[GGA-PBEsol] Fe4Ru8MgInGa2 (space group I4/mmm): net spin moment = 0.73 μB/atom
[HSE] fluorite PuO2, F(O), 1 in every 16 substituted (remark: doubtful: it includes the strain energy of another functional's geometry): substitutional energy = -4.76 eV
[HSE] RbFr5H2Cl4 (space group Cm), dopants on nearby sites: minimum distance between the two rubidium atoms = 4.572 Å
[GGA-PBEsol] CuPdLa2 (space group Amm2), (010) slab, thickness t = 7.9 Å: work function φ = 3.00 eV
[DFT-LDA] In4Co2Sc3 (space group P-6), neutral Sc(In) (10-fold site), 27 atoms per supercell: density of states within about 0.4 eV of the Fermi energy = 0.685 states/eV per atom, spin polarization around the Fermi energy = -6.31 %, total spin moment ms of the cell = 0.733 μ_B, largest atomic spin magnetic moment = 0.300 μ_B
[rVV10] TiHf2S2Se4 (space group P-3m1), neutral V(Ti), 36 atoms per supercell: density of states within about 0.4 eV of the Fermi energy = 0.320 states/eV per atom
[WC] ScSbTe3 (space group Pnma), (010) slab, thickness t = 6.3 Å (remark: doubtful: it includes the strain energy of another functional's geometry): γ_surf = 0.59 J/m^2
[GGA-PBEsol] Ga2Pd2ScLa (space group P-3m1), (10-10) slab, thickness t = 15.4 Å: work function φ = 4.37 eV
[GGA-PBEsol] In2Pt4LaCa (space group P-6m2), (11-20) slab, thickness t = 9.2 Å (remark: doubtful): density of states within about 0.2 eV of the Fermi energy = 0.434 states/eV per atom
[GGA-PBEsol] U2Co2In (space group P4/mbm): density of states within about 0.4 eV of the Fermi energy = 2.067 states/eV per atom
[HSE] ordered In0.8Ga0.2As0.2Sb0.8 (space group Imm2), neutral V(Sb) (site 2 of 4), 30 atoms per supercell, pure elements as reference (remark: doubtful: it includes the strain energy of another functional's geometry): energy of formation = 2.84 eV
[r²SCAN] NbRhO4 (space group P2/c): formation energy per atom = -2.05 eV atom⁻¹